Calculations on InP (space group P63mc) (wurtzite structure, in shear on (10-10) along [-12-10], other stresses relaxed) with GGA-PBEsol (remark: the same calculation in r2SCAN missed its lab check) yield a τ_ideal (true shear stress, first peak) of 5.10 GPa.